DFT results

Calculations on FeAsTe (P21/c) with N12 yield an average volume per atom of 16.8 Å3/atom.
With PBEsol, we obtain for Pt2PdZn4 (I4/mmm) an average volume per atom of 15.2 Å3/atom.
Calculations on NiAgTe (P4/nmm) with MACE-MPA-0 (machine-learned potential) yield an average volume per atom of 19.3 Å3/atom.
With optB88-vdW, we obtain for GaSb3STe5 (R3m) an average volume per atom of 30.6 Å3/atom.